Computed values

An O atom (bonded to 1 In and 2 Ga; 3.79 Å from the defect) at an O vacancy (charge 0; the missing O was bonded to 1 In and 2 Ga; nearest metals Ga at 1.3 Å, Ga at 1.8 Å, In at 2.4 Å, Ga at 3.3 Å and Ga at 3.6 Å) in amorphous oxide of In and Ga in the atomic ratio 1:5 was studied in r²SCAN (remark: not checked against measurements; a learned potential made the glass; with the core hole its sign may differ), where its initial-state O 1s core-level binding energy shift relative to the O average in the defect-free film equals -0.04 eV and its initial-state chemical shift of the O 1s XPS binding energy from the same atom's defect-free value equals -0.12 eV.
Within r²SCAN, an O atom (bonded to 1 In and 3 Zn; 2.72 Å from the defect) at interstitial H (charge +1; as a hydroxyl; nearest metals Zn at 2.4 Å, Zn at 2.4 Å, Zn at 2.5 Å, Zn at 2.6 Å and In at 2.6 Å) in amorphous oxide of In and Zn in the atomic ratio 1:2 (remark: not checked against measurements; a learned potential made the glass; without the cell's charged background, about 0.2 eV higher per unit of positive charge; with the core hole its sign may differ) is found to have an initial-state O 1s core-level binding energy shift relative to the O average in the defect-free film of 0.34 eV and an initial-state chemical shift of the O 1s XPS binding energy from the same atom's defect-free value of 0.12 eV.
Within r²SCAN, an O atom (bonded to 2 In and 1 Ga; 3.58 Å from the defect) at interstitial H (charge +1; as a hydroxyl; nearest metals Ga at 2.4 Å, In at 2.6 Å, Zn at 2.7 Å, Ga at 2.9 Å and Zn at 3.4 Å) in low-density a-InGaZnO4 (ρ = 5.24 g/cm³) (remark: not checked against measurements; a learned potential made the glass; without the cell's charged background, about 0.2 eV higher per unit of positive charge; with the core hole its sign may differ) is found to have an initial-state O 1s core-level binding energy shift relative to the O average in the defect-free film of 0.00 eV and an initial-state chemical shift of the O 1s XPS binding energy from the same atom's defect-free value of 0.02 eV.
An O atom (bonded to 1 In and 2 Ga; 2.72 Å from the defect) at interstitial H (charge -1; as H on metal; nearest metals Ga at 1.6 Å, Ga at 2.2 Å, Ga at 2.6 Å, In at 2.8 Å and Ga at 3.1 Å) in amorphous oxide of In and Ga in the atomic ratio 1:2 was studied in r²SCAN (remark: not checked against measurements; a learned potential made the glass; usually not the lowest form at this charge; without the cell's charged background, about 0.2 eV higher per unit of positive charge; with the core hole its sign may differ), where its initial-state O 1s core-level binding energy shift relative to the O average in the defect-free film equals -0.66 eV and its initial-state chemical shift of the O 1s XPS binding energy from the same atom's defect-free value equals 0.20 eV.
An O atom (bonded to 1 In and 3 Ga; 3.11 Å from the defect) at interstitial H (charge -1; as H on metal; nearest metals Ga at 1.6 Å, Zn at 1.8 Å, Ga at 3.1 Å, In at 3.2 Å and Ga at 3.3 Å) in amorphous mixed oxide of indium, gallium and zinc in the atomic proportions 1:3:2 was studied in r²SCAN (remark: not checked against measurements; a learned potential made the glass; usually not the lowest form at this charge; without the cell's charged background, about 0.2 eV higher per unit of positive charge; with the core hole its sign may differ), where its initial-state O 1s core-level binding energy shift relative to the O average in the defect-free film equals 0.20 eV and its initial-state chemical shift of the O 1s XPS binding energy from the same atom's defect-free value equals 0.16 eV.
An O atom (bonded to 2 Ga; to 3 Ga without the defect; 1.48 Å from the defect) at interstitial H (charge -1; as a hydroxyl; nearest metals Ga at 2.4 Å, Zn at 2.5 Å, Zn at 2.5 Å, Ga at 2.6 Å and Ga at 2.7 Å) in amorphous oxide of Ga and Zn in the atomic ratio 5:1 was studied in r²SCAN (remark: not checked against measurements; a learned potential made the glass; metals trap two of the electrons; includes a lasting rearrangement of the glass; without the cell's charged background, about 0.2 eV higher per unit of positive charge; with the core hole its sign may differ), where its initial-state O 1s core-level binding energy shift relative to the O average in the defect-free film equals -0.10 eV and its initial-state chemical shift of the O 1s XPS binding energy from the same atom's defect-free value equals 0.00 eV.